{"formula": "TaRuCoGa", "sg": "F-43m", "case": "(110) surface, 6.4 Å film", "xc": "DFT (r2SCAN)", "remark": "doubtful", "γ_surf [J m-2]": 2.37}
{"formula": "Ta₄VMoC₄", "sg": "P1̄", "case": "Sc incorporated on the Ta sublattice (site 2 of 2), site fraction 1/12", "xc": "BLYP", "remark": "doubtful: it includes the strain energy of another functional's geometry", "ΔE_sub [eV]": -0.50}
{"formula": "Ti₂FeCoSb₂", "sg": "I4̄2d", "case": "neutral C at an interstitial site, supercell size: 24 atoms, reference: pure elements", "xc": "PET-OMat-S (machine-learned potential)", "defect formation enthalpy ΔHf [eV]": 2.15}
{"formula": "CoPt₃Se₈", "sg": "R3̄m", "xc": "rVV10", "density of electronic states g(E) within roughly 0.4 eV on either side of the Fermi level [states/eV per atom]": 0.438, "stiffness matrix element C11 [GPa]": 122.0, "stiffness matrix element C12 [GPa]": 52.62, "stiffness matrix element C13 [GPa]": 21.08, "stiffness matrix element C33 [GPa]": 60.08, "stiffness matrix element C44 [GPa]": -0.37}
{"formula": "Ba₂Rh", "sg": "P3̄m1", "xc": "PET-OMAD-S (machine-learned potential)", "remark": "without LO-TO splitting", "maximum zone-center phonon frequency (no LO-TO splitting) [cm^-1]": 164}
{"formula": "TaFe₂Pt", "sg": "I4̄m2", "xc": "optB88-vdW", "density of electronic states g(E) within roughly 0.2 eV on either side of the Fermi level [states/eV per atom]": 0.798, "Fermi-surface average of vF [10⁵ m/s]": 3.094, "DOS spin polarization near EF [%]": -50.69, "maximum site-projected spin moment [μB]": 1.994}
{"formula": "RbCl₂(1 0 0) surface", "sg": "I4/mmm", "case": "film thickness 6.7 Å", "xc": "DFT-LDA", "E_vac − E_VBM [eV]": 5.25}
{"formula": "FeCl₃", "sg": "P1", "case": "S incorporated on the Cl sublattice (site 3 of 6), site fraction 1/24", "xc": "DFT (r2SCAN)", "net magnetic moment of the simulation cell (spin only) [μB]": 1, "maximum site-projected spin moment [μB]": 3.796}
{"formula": "β-FeB(0 0 1) surface", "sg": "Pnma", "case": "film thickness 4.0 Å", "xc": "DFT (r2SCAN)", "remark": "doubtful: it includes the strain energy of another functional's geometry", "γ_surf [J m-2]": 2.45}
{"formula": "ZrS₂(1 0 0) surface", "sg": "P2₁/m", "case": "film thickness 9.6 Å", "xc": "HISS", "computed minimum vertical band gap [eV]": 2.418}
{"formula": "La₂Ru₂Ga₂C", "sg": "C2/m", "xc": "DFT (PBEsol)", "lowest optical-branch frequency at the BZ center (negative for an imaginary mode) [cm^-1]": 92.08}
{"formula": "LuHOSe(1 0 0) surface", "sg": "P2₁/m", "case": "film thickness 5.1 Å", "xc": "optPBE-vdW", "E_vac − E_VBM [eV]": 5.53}